Computed values

With r2SCAN, we obtain for the (112̄0) surface of Rb₂K₂BeAs₂ in R3̄m, #166 (5.7 Å film) an EA of 1.11 eV.
With HSE06, we obtain for Ag₂AlTe₃ in Cc, #9 (remark: doubtful: it includes the strain energy of another functional's geometry) an enthalpy of formation of -0.29 eV/atom.
Calculations on As substituting for Ni in Ti2Ni in Fd-3m (1 in 8) with HSE12s yield a mean density of states in a window of roughly ±0.4 eV centred on EF of 0.580 states/eV per atom.
Calculations on In substituting for Sn in Pb8Sn2S5Se5 in P-1 (1 in 4) with PET-OMat-S (machine-learned potential) yield a substitutional energy of 0.17 eV.
With PBEsol+DMFT, we obtain for the (110) surface of MgVCo₂ in P4/mmm, #123 (8.1 Å film) a largest local d moment surviving at long times in the paramagnet of 0.395 μ_B, a largest instantaneous d-shell moment m_inst of 2.020 μ_B and a quasiparticle mass enhancement 1/Z of 1.562.
With AK13, we obtain for ordered HfSe₁.₂₅S₀.₇₅ in Pm, #6 a mh* (harmonic average over directions) of 0.400 m0.
Calculations on Sr₃CuPtO₆ in C2/c, #15 with vdW-DF2 (remark: not the ground state) yield a maximum site-projected spin moment of 0.541 μ_B.
With optB88-vdW, we obtain for the V_{La}⁰ defect (site 2 of 2) in LaAlGe in P6₃/mmc, #194 (48-atom cell) a mean density of states in a window of roughly ±0.4 eV centred on EF of 0.285 states/eV per atom.
Calculations on Cd substituting for Ga (site 3 of 4) in Ga4AlPSb4 in R3m (1 in 12) with LDA (remark: doubtful: it includes the strain energy of another functional's geometry) yield a substitutional energy of 0.70 eV.
With HSE06, we obtain for Hf₂CoNiGe₄ in Pm, #6 a volume per atom of 15.3 Å3/atom.
Calculations on the Sn_{Al} defect in Cu₃AlTe₄ in P4̄3m, #215 (1 in 4) with rVV10 yield a mean density of states in a window of roughly ±0.4 eV centred on EF of 0.494 states/eV per atom.
With rev-vdW-DF2, we obtain for ZrS2Br2 in P-1 (remark: doubtful: it includes the strain energy of another functional's geometry) an enthalpy of formation of -1.46 eV/atom.
With r2SCAN, we obtain for the (100) surface of MgAgCu₂ in I4/mmm, #139 (3.8 Å film) a surface energy of 1.15 J m⁻².
With SevenNet-0 (machine-learned potential), we obtain for the Ru_{Pt}⁰ defect in Ru₃Pt₂ in I4/mmm, #139 (25-atom cell, Pt-rich) a formation energy E_f of -0.72 eV.
With r²SCAN+D3(BJ), we obtain for a 2D sheet of BiTeSe₄ in P1̄, #2 (3 layers) a cleavage energy Ecl of 0.39 J m⁻².
Calculations on the (001) surface of WCr in Imma, #74 (12.8 Å film) with r²SCAN+rVV10 yield a mean density of states in a window of roughly ±0.2 eV centred on EF of 0.723 states/eV per atom.
With r²SCAN+SOC, we obtain for the W_{Mo} defect (site 2 of 3) in NbVMo₆ in P4/mmm, #123 (1 in 24) a mean density of states in a window of roughly ±0.4 eV centred on EF of 0.510 states/eV per atom.
With r2SCAN, we obtain for a neutral Si vacancy (site 1 of 2) in TiMo2Si2C5 in R3m (40-atom cell) an average displacement of first-nearest-neighbor atoms away from the defect site of 0.402 angstrom and a max. displacement of host atoms of 0.486 angstrom.
Calculations on the W_{Sn} defect in IrSn₂ in Fm3̄m, #225 (1 in 16) with HSE06 yield a mean density of states in a window of roughly ±0.4 eV centred on EF of 0.286 states/eV per atom.
With r²SCAN+SOC, we obtain for the (100) surface of Pt₄ZnAl₃ in I4/mmm, #139 (6.0 Å film) a work function φ of 4.80 eV.
Calculations on Re substituting for Ru in Ba3Ru2NiO9 in P-3m1 (1 in 4) with HSE06 (remark: not the ground state; doubtful) yield a calculated widest gap in the density of states around EF of 0.815 eV, a calculated ε(lowest unoccupied) − ε(highest occupied) of 0.000 eV, a M_tot per cell of 11 μ_B and a maximum site-projected spin moment of 1.958 μ_B.
With HSE06, we obtain for Ca₃Y in P4/nmm, #129 a mean density of states in a window of roughly ±0.2 eV centred on EF of 1.026 states/eV per atom.
With r²SCAN+D3(BJ)-ATM, we obtain for the Sn_{Al} defect (next to 4 As) in ordered In₀.₂₅Al₀.₇₅As₀.₇₅Sb₀.₂₅ in Pm, #6 (1 in 12) a substitutional energy of 1.84 eV.
With HSE06, we obtain for the (111) surface of MgGa3 in Pm-3m (4.8 Å film) (remark: doubtful: the k-mesh, or the interpolation on it, may be too coarse) a mean density of states in a window of roughly ±0.2 eV centred on EF of 0.372 states/eV per atom.